Computed values

Within hybrid DFT (HSE06), a near-interface dangling-bond defect on a Si atom bonded to three O atoms, in SiO2 on the polar (0001)/(000-1) surfaces of 4H-SiC (4.6 Å into the amorphous SiO2 from interface 1, the Si face, (0001), of 4H-SiC against SiO2, total charge 0, reaction: Si-H + HCl → Si-Cl + H2) (remark: one path at one site in one model; an end point may not be fully relaxed; not checked against measurements) is found to have an energy of the initial state with respect to a lone neutral passivated site and a free HCl molecule of 0.42 eV, an E(TS) w.r.t. isolated passivated site (q = 0) + gas-phase HCl of 2.05 eV and an energy of the separated products relative to the separated reactants of -0.38 eV.
CNH2* on Al/Ni-terminated NiAl(110) was studied in rev-vdW-DF2, where its sum of net atomic Bader charges over the adsorbate equals -0.78 e, its adsorbate-induced work function change, one adsorbate per 0.94 nm² equals -0.78 eV and its maximum harmonic vibrational wavenumber of the adsorbate equals 3496 cm^-1.
Within PBEsol ΔSCF on r²SCAN+rVV10 geometries, an N atom (in C8H24N4Ta; bonded to 2 C and Ta, and to Rh of the surface; one of 2 alike) of reacted Ta(NMe2)5 (split into C8H24N4Ta (on Rh) and C2H6N (on Rh)) on pristine rhodium (111) substrate (θ = 1.01 nm⁻²) (remark: its lab check passed, but had no case like this; other products may be lower) is found to have an E_B(N 1s) (E_F = 0, calibrated to one experimental line) of 398.56 eV.
Within r²SCAN+rVV10, anatase TiO2 with 2 Mg for Ti and 2 O vacancies in 8 formula units (lowest arrangement found, stress-free, space group P21, the ideal anatase cell's axes a ≤ b) (remark: not checked against measurements; the anatase cell is probably only metastable; the anatase cell is partly reconstructed; includes local shifts around the defects) is found to have a mean Ti polar displacement ⟨u_a⟩ of 0.000 Å, an average polar displacement of Ti along b of 0.000 Å, a c component of the average Ti polar displacement of 0.007 Å and an ionic contribution to the polarization based on formal charges of 11.5 μC/cm².
Within rev-vdW-DF2, an ordered monolayer of the alkene C12H7F17 (Si-H* + R-CH=CH2 → Si-CH2CH2R*, R = 1H,1H,2H,2H-perfluorodecyl) on (111)-oriented silicon passivated with one hydrogen atom on each topmost atom (coverage 2.23 molecules nm⁻², 2 per surface cell) (remark: this kind of calculation missed its lab check; such tilts were far too large) is found to have an avg. tail tilt vs. surface normal of 56.5 °.
Within r²SCAN+rVV10, the reaction O-H* + O-Hf(NMe2)3* → (O)2Hf(NMe2)2* + HNMe2 (later ligand exchange; following O-H* + Hf(NMe2)4 → O-Hf(NMe2)3* + HNMe2; the grafted Hf is bonded to one O and one OH of the surface) on amorphous InGaZnO4 surface bearing 6.9 OH groups per nm² (slab model with a 1.16 nm² lateral cell) (remark: one patch of a glass that a learned potential made) is found to have a zero-point correction to the activation barrier (from an intermediate) of 0.01 eV.
An O atom (bonded to 3 In and 1 Zn; 3.37 Å from the defect) at an O vacancy holding one H (charge +1; as H on metal; the missing O was bonded to 1 In, 1 Ga and 2 Zn; nearest metals Ga at 1.7 Å, Zn at 2.1 Å, In at 2.5 Å, Zn at 2.8 Å and Zn at 3.5 Å) in amorphous phase of In-Ga-Zn-O with 4:2:3 cation stoichiometry was studied in HSE06 on r²SCAN geometries (remark: such values missed their lab check; a learned potential made the glass), where its ¹⁷O quadrupolar coupling constant C_Q equals 2.54 MHz.
gas-phase elimination of an atomic hydrogen anion from Si2HCl5⁻ to leave Si(SiCl3)Cl2 (parent molecule: pentachlorodisilane) was studied in ωB97M-V//ωB97X-D3(BJ) (remark: not checked against measurements), where its energy of dissociation at 0 K equals 4.03 eV.
Within LAK on r²SCAN geometries, the O atom (of those within 4 Å) whose 1s level changes most at an O vacancy holding one H (charge -1; with two electrons trapped on metals) in a-InGaO (In:Ga = 3:1) (remark: such values missed their lab check; a learned potential made the glass; most sites may ionize in a larger cell; some sites include a lasting rearrangement of the glass; most sites are probably less stable than at charge +1) is found to have a ¹⁷O C_Q magnitude (mean of 9 sites) of 3.79 MHz, a smallest absolute ¹⁷O quadrupole coupling constant C_Q among 9 sites of 2.15 MHz, a max abs(C_Q) of ¹⁷O over 9 sites of 5.25 MHz, a ¹⁷O C_Q magnitude std. dev. (1σ, 9 sites) of 1.09 MHz, an average magnitude of C_Q = e²qQ/h for ¹⁷O over the 4 sites with a bonding environment of 2 In and 1 Ga of 4.12 MHz and a size of the quadrupole coupling C_Q of ¹⁷O (mean over the 4 sites where it's bonded to 3 In) of 3.87 MHz.
Within DFT (r2SCAN), N_O–Ge_Y in bixbyite Y2O3 (charge +4, C1 symmetry, local vibrational mode: the 3rd highest of 4 found about its light atoms) (remark: its lab check passed, but had no case like this) is found to have a harmonic ¹⁴N → ¹⁵N isotope shift for the defect N atom of -6.7 cm^-1 and a ¹⁶O → ¹⁸O isotope shift of the harmonic frequency for a nearby O atom of -22.1 cm^-1.
The point defect Ti_C in 3C-SiC in F-43m was studied in DD-RSH-CAM, where its closest titanium–carbon distance, charge state 0 equals 2.26 Å and its off-centre displacement of the Ti atom at charge 0 equals 1.13 Å.
Within hybrid DFT (HSE06), one N atom replacing one O atom in amorphous In-Ga-Zn oxide (In:Ga:Zn atomic ratio 10:1:1) (mean over 3 sites with 4 In around the replaced O) (remark: a learned potential made the glass; not checked against measurements, and a related check on crystals missed; a single hole may be bound too weakly) is found to have a trap depth E_c − E_t (+1/0) of 0.30 eV, a trap depth E_c − E_t (0/-1) of 0.70 eV, a trap level E_t − E_v (+1/0) of 1.71 eV and a trap level E_t − E_v (0/-1) of 1.32 eV.
Within rev-vdW-DF2, the band of the O-H stretch of weakly hydrogen-bonded OH bonded to two Hf (one mode per cell) at the reacting site after the step OH* + aniline → NHPh* + H2O on hydroxylated monoclinic HfO2(-111), with 2.3 terminal OH and 2.3 bridging OH per nm² (1.3 nm² cell) (remark: such values missed their lab check in r2SCAN+rVV10; the product may have lower forms) is found to have a harmonic frequency ω of 3388 cm^-1.
Within DFT (r2SCAN), the interfacial fluorine interstitial in coincidence-matched Al3Sc(111)/TiN(111) with the TiN slab terminated by Ti (most stable site, solute coverage 1 atom per 0.87 nm², 1:4 coincidence cell, 0° rotation, TiN strained -3.4% and -3.4%) (remark: an idealized interface, with no sites tried inside the TiN) is found to have a minimum F-Sc distance from the solute of 1.97 Å, a minimum F-Ti distance from the solute of 1.97 Å, a minimum F-N distance from the solute of 2.58 Å, a Q_Bader(F solute) of -0.86 e, a Hirshfeld magnetic moment of the fluorine solute of 0.00 μ_B and a volume of the Voronoi polyhedron around the F solute of 10.9 Å^3.
Within DFT (r2SCAN), an O atom (bonded to 1 In and 2 Zn; 3.77 Å from the defect) at an O vacancy (charge 0; the missing O was bonded to 2 In and 2 Zn; nearest metals Zn at 1.5 Å, In at 1.9 Å, In at 2.4 Å, Zn at 2.6 Å and Zn at 3.0 Å) in a-InZnO (In:Zn = 1:3) (remark: such values missed their lab check; a learned potential made the glass; it may ionize in a larger cell; includes a lasting rearrangement of the glass) is found to have a ¹⁷O quadrupolar coupling constant C_Q of 3.58 MHz and an asymmetry η_Q of the quadrupole coupling tensor of 0.39.
the gas-phase ligand-exchange reaction WOF4 + AlH3 → WH(O)F3 + AlH2F was studied in transition-state theory with Eckart tunneling on r²SCAN-D4//ωB97X-D3(BJ) (remark: not checked against measurements; in ωB97M-V at 300 °C it's limited by collisions, so only an upper bound; overstated, as the saddle lies below the reactants), where its common logarithm of the high-pressure limiting rate coefficient in cm³ molecule⁻¹ s⁻¹ at 100 °C equals -9.4, its common logarithm of the high-pressure limiting rate coefficient in cm³ molecule⁻¹ s⁻¹ at 200 °C equals -9.3, its common logarithm of the high-pressure limiting rate coefficient in cm³ molecule⁻¹ s⁻¹ at 300 °C equals -9.3 and its common logarithm of the high-pressure limiting rate coefficient in cm³ molecule⁻¹ s⁻¹ at 400 °C equals -9.2.